DFT results

- amorphous SiO2 surface bearing 4.1 OH groups per nm², reaction OH* + Si(nBu)(OH)3 → C4H11O3Si* + H2O (Si(nBu)(OH)3 = butyltrihydroxysilane), lateral cell area 1.45 nm², under 10 Pa of gas: transition-state theory on r²SCAN+rVV10 (remark: this method missed its lab check on sticking probabilities; one patch of a glass that a learned potential made; the reference surface relaxed to a lower form; the slab has a lower form; with estimated vibrations) log10 of the reverse rate constant in s⁻¹ (250 °C) 5.8, log10 of the reaction probability per collision (250 °C) -5.9
- NH2/NH-terminated amorphous Si3N4 (4.3 NH2/nm², 4.3 NH/nm²), reaction [C5H8O2]H* + RuO4 → [C5H8O2]ORuO2(OH)* at a full inhibitor layer of pivalic acid (bound by tBuCOOH + NH2* → C5H9O2* + NH3; 3.4 per nm²), lateral cell area 1.16 nm², under 10 Pa of gas: transition-state theory on rev-vdW-DF2//r²SCAN+rVV10 (remark: not checked against measurements; an unconfirmed saddle; its edge-sharing tetrahedra may be unusually reactive; one patch of a glass that a learned potential made; the slab has a lower form; with estimated vibrations) log10 of the reverse rate constant in s⁻¹ (250 °C) -2.8, log10 of the reaction probability per collision (250 °C) -12.5
- bare W(110), reaction C4H7O* → C3H7* + CO* at a full inhibitor layer of butanoic acid (bound by nPrCOOH → C4H7O* + O* + ½ H2; 4.0 per nm²), 1.48 nm² cell: transition-state theory on r²SCAN+rVV10 (remark: this method missed its lab check on layers' densities and losses; the products may lie far above their lowest places) log10 of the reverse rate constant in s⁻¹ (250 °C) 12.3
- TiN (100), bare, reaction RuO4 → RuO3* + O* at a full inhibitor layer of bis(dimethylamino)dimethylsilane (bound by SiMe2(NMe2)2 → SiC4H12N* + C2H6N*; 1.1 per nm²), less one molecule per cell,, lateral cell area 1.78 nm², under 10 Pa of gas: transition-state theory on optB88-vdW//r²SCAN+rVV10 (remark: not checked against measurements; from a constrained structure, not a true saddle; its electronic state is in doubt; other bonds change too; with estimated vibrations) log10 of the reverse rate constant in s⁻¹ (250 °C) -1.9, log10 of the reaction probability per collision (250 °C) 0.0
- clean copper (111) surface, reaction HfCp(NMe2)3 → C11H22HfN3* + H* (by C-H scission; HfCp(NMe2)3 = (cyclopentadienyl)tris(dimethylamido)hafnium) at a full inhibitor layer of hexafluoroacetylacetone (enol) (bound by Hhfac → C5HO2F6* + ½ H2; 2.7 per nm²), lateral cell area 1.48 nm², under 10 Pa of gas: transition-state theory on rev-vdW-DF2//r²SCAN+rVV10 (remark: not checked against measurements; a product has no bond to the surface, and might desorb; an unconfirmed saddle; the inhibitors move aside, over an unknown barrier; with estimated vibrations) log10 of the reverse rate constant in s⁻¹ (250 °C) 0.7
- bare Ru(0001), reaction Hf(NMe2)4 → C8H23HfN4* + H* (by C-H scission; Hf(NMe2)4 = tetrakis(dimethylamido)hafnium) at a full inhibitor layer of isopropanol (bound by iPrOH → C3H7O* + ½ H2; 3.8 per nm²), less one molecule per cell,, 1.57 nm² cell, gas at 10 Pa: transition-state theory on rev-vdW-DF2//r²SCAN+rVV10 (remark: not checked against measurements; no path to this product was searched; the inhibitors move aside, over an unknown barrier; with estimated vibrations) log10 of the reverse rate constant in s⁻¹ (250 °C) 5.9
- amorphous HfO2 surface bearing 6.7 OH groups per nm², reaction O-H* + Hf(NEtMe)4 → O-Hf(NEtMe)3* + HNEtMe (Hf(NEtMe)4 = tetrakis(ethylmethylamido)hafnium) at a full inhibitor layer of acetylacetone (enol) (bound by Hacac + OH* → C5H7O2* + H2O; 3.3 per nm²), lateral cell area 1.19 nm², under 10 Pa of gas: transition-state theory on HSE06-D3(BJ)//r²SCAN+rVV10 (remark: not checked against measurements; a surface atom is drawn up, over an unknown barrier; an unconfirmed saddle; one patch of a glass that a learned potential made; with estimated vibrations) log10 of the reverse rate constant in s⁻¹ (250 °C) 5.4, log10 of the reaction probability per collision (250 °C) -24.1
- clean molybdenum (110) surface, reaction Ta(NMe2)5 → TaC8H23N4* + C2H6N* + H* (in which further bonds part too; Ta(NMe2)5 = pentakis(dimethylamido)tantalum), lateral cell area 1.12 nm², under 10 Pa of gas: transition-state theory on optB88-vdW//r²SCAN+rVV10 (remark: r2SCAN+rVV10 missed its lab check on sticking probabilities; a lower path may exist; other bonds change too) log10 of the reverse rate constant in s⁻¹ (250 °C) -9.8, log10 of the reaction probability per collision (250 °C) 0.0